Compound & System & Theory & Remark & log10 of the upper-bound first-order rate constant (s⁻¹) at 300 °C under 100 Pa of N2 \\
\hline
gas-phase reaction WOF → WF + O & - & a collision-limit estimate on ωB97M(2)//PBE0-D3(BJ) with Lindemann falloff & not checked against measurements & -59.3 \\
gas-phase reaction AlH2(dmap) → AlH(dmap) + H & dmap: 1-dimethylamino-2-propoxide & a collision-limit estimate on ωB97M-V//PBE0-D3(BJ) with Lindemann falloff & not checked against measurements & -18.0 \\